compound, symmetry, case, method, remark, result, measured
triclinic Ru8Si3Ge9, "P1, triclinic", -, PET-MAD-S 1.6 (machine-learned potential), -, elastic Debye temperature 424.4 K, -
Hg2Zn3Se5, Cm, -, HSE06 hybrid DFT, -, theoretical widest gap near the Fermi level 0.700 eV; theoretical gap between filled and empty levels 0.700 eV, -
τ-manganese aluminum, "P4/mmm, tetragonal", "Mg_Mn defect, 1 out of 16", GGA-PBEsol, -, substitution energy 1.2 eV, -
tetragonal Sc2ZrGaN, "P4/mmm, tetragonal", "Sc_i^× defect, 40-atom supercell, elemental reference states", r2SCAN meta-GGA, -, formation energy 4.6 eV, -
monoclinic ScBr2I, "C2/m, monoclinic", "2D slab, layer count 2", DFT-LDA, -, ionization potential 6.8 eV, -
tetragonal CoPtAl2, "P4/mmm, tetragonal", -, r2SCAN meta-GGA, -, density of states within about 0.4 eV of the Fermi level 0.357 states/eV per atom; shear modulus (Hill average) 107.6 GPa; Young's modulus (Hill average) 274.2 GPa; Poisson's ratio (Hill average) 0.274; longitudinal speed of sound in a polycrystal 5.910 km/s; transverse speed of sound in a polycrystal 3.296 km/s, -
cubic Hf4Zr4MoW3Ir4, "P-43m, cubic", -, HSE06 hybrid DFT, -, volume 18 Å³/atom, -
Hf5S7Se3, -, "Br_S defect (site 6 of 7) in a sheet, 1 out of 14", MS-PBEl, doubtful, net spin moment of the cell 0.333 μB; largest spin moment on one atom 0.055 μB, -
Ru6Ta5MoNi4, Fmm2, -, r2SCAN meta-GGA, -, mean distance from Ta to its 12 nearest neighbours 2.779 Å, -
tetragonal CaAgCuSi2(100) surface, "I-4m2, tetragonal", 6.2 Å slab, r2SCAN meta-GGA, -, surface energy 1.2 J/m2, -
hexagonal LaPtPdIn(10-10) surface, "P63mc, hexagonal", 4.0 Å slab, PET-OMAD-S (machine-learned potential), -, surface energy 1.3 J/m2, -
tetragonal Nb2PdSi2(100) surface, "P4/mbm, tetragonal", 12.8 Å slab, r2SCAN+SOC, doubtful: it includes the strain energy of another functional's geometry, surface energy 2.5 J/m2, -
hexagonal Hf6GaBi2(10-10) surface, "P-62m, hexagonal", 13.1 Å slab, HSE12s, -, density of states within about 0.2 eV of the Fermi level 0.693 states/eV per atom, -
trigonal CaRu2O6, "P-31m, trigonal", "V_O^× defect, 27-atom supercell, elemental reference states", vdW-DF2, doubtful, formation energy 3.1 eV, -
tetragonal BeAg2I4(101) surface, "I-42m, tetragonal", 16.7 Å slab, GGA-PBEsol, -, ionization potential 5.9 eV, -
tetragonal CaAgAl3, "I4mm, tetragonal", -, r2SCAN meta-GGA, -, theoretical band gap 0.0 eV, -
triclinic La2W2O9, "P-1, triclinic", "Lu_W defect (6-fold site), 1 out of 4", r2SCAN meta-GGA, -, substitution energy 4.2 eV, -
tetragonal Ca2PdIn, "P4/mmm, tetragonal", "Cd_In defect, 1 out of 8", vdW-DF-cx, doubtful: it includes the strain energy of another functional's geometry, substitution energy 0.2 eV, -
tetragonal CaMg4Au2, "P42/mnm, tetragonal", "V_Mg^× defect, 28-site supercell", GGA-PBEsol, -, density of states within about 0.4 eV of the Fermi level 0.423 states/eV per atom, -
tetragonal NbMo8, "I4/mmm, tetragonal", -, r2SCAN meta-GGA, -, density of states within about 0.4 eV of the Fermi level 0.539 states/eV per atom, -
Ba4As, I4/m, -, r2SCAN meta-GGA, -, density of states within about 0.4 eV of the Fermi level 0.884 states/eV per atom, -
tetragonal thallium monosulfide(100) surface, "I4/mcm, tetragonal", 11.5 Å slab, DFT-LDA, -, theoretical band gap 0.9 eV, bulk TlS (I4/mcm): band gap 0.9 eV
orthorhombic MnFe3Co4Ni8, "Pmm2, orthorhombic", -, r2SCAN meta-GGA, -, density of states within about 0.4 eV of the Fermi level 0.609 states/eV per atom; spin polarisation near the Fermi level -52.55 %; largest spin moment on one atom 3.568 μB, -
orthorhombic SnGe3, "Imm2, orthorhombic", -, HSE06 hybrid DFT, doubtful: it includes the strain energy of another functional's geometry, formation energy 0.1 eV/atom, -
CoCuAl5, R3m, "(11-20) surface, 4.2 Å film", optPBE-vdW, -, work function 4.4 eV, -
cubic Ba2LaRuS6, "Fm-3m, cubic", -, HSE06 hybrid DFT, not the ground state, magnetic moment 0.3 μB/atom, -
tetragonal SrRuIrSi2, "I-4m2, tetragonal", "Pt_Ru defect, 1 out of 5", GGA-PBEsol, -, density of states within about 0.4 eV of the Fermi level 0.362 states/eV per atom, -
monoclinic HgP2, "Cm, monoclinic", "Te_P defect (site 2 of 2), 1 out of 24", HSE06+D3(BJ), -, theoretical widest gap near the Fermi level 0.326 eV; theoretical gap between filled and empty levels 0.000 eV, -
MgLa2IrO6, P21/c, "(010) surface, 8.4 Å film", MACE-MPA-0 (machine-learned potential), -, surface energy 1.1 J/m2, -
tetragonal HfZr2Zn3(110) surface, "P4/mmm, tetragonal", 4.6 Å slab, HSE06 hybrid DFT, doubtful: it includes the strain energy of another functional's geometry, surface energy 1.9 J/m2, -
LaCu2SnSb, -, "(110)-oriented film, ~9 Å thick ({100} of the parent tetragonal lattice), outermost Cu replaced by Zn", optPBE-vdW, -, density of states within about 0.2 eV of the Fermi level 0.277 states/eV per atom, -
orthorhombic Mn2PtPd(110) surface, "Pmmm, orthorhombic", 8.9 Å slab, MS1, not the ground state, work function 4.5 eV, -